First-principles data

Task: estimate the r2SCAN+rVV10 result for CsCuZrSe3 (Cmcm).
Answer: Cu–Se nearest-neighbor distance 2.40 angstrom, Zr–Se nearest-neighbor distance 2.71 angstrom and Cs–Se nearest-neighbor distance 3.54 angstrom

Q: What does r2SCAN+rVV10 give for Cs3LiPu2S6 (C2/m)?
A: The formation energy per atom is -1.7 eV per atom.